We ran r²SCAN+rVV10 on an O atom (in C2H4O2; bonded to H and C) of reacted acetic acid (turned into C3H7O2 (with CH3 from the slab, on Si)) on (101) face of alpha-cristobalite SiO2 with 2.4 O-bound trimethylsilyl groups and 2.4 OH groups per square nanometre (coverage 0.61 per nm²) (remark: one of several forms of this termination; other products may be lower) and found that its d_O-H is 0.97 Å, its d_O-C is 1.40 Å and its height above the topmost non-hydrogen atom of the adsorbate-free surface is -1.8 Å. We ran HSE06 on r²SCAN geometries on a Ga atom (bonded to 4 O; 2.94 Å from the defect) at an O vacancy (charge +2; the missing O was bonded to 2 In and 1 Zn; nearest metals In at 2.2 Å, Zn at 2.5 Å, Ga at 2.9 Å, In at 3.4 Å and Zn at 3.5 Å) in amorphous InGaZnO4 (cooled at 3 K/ps) (remark: such values missed their lab check; a learned potential made the glass) and found that its ⁷¹Ga quadrupolar coupling constant C_Q is -15.1 MHz.